First-principles data

Formula	System	Method	CBM effective mass [m_e]
CdCl2-type NiO2	sheet, 1 layer	DFT-LDA	0.97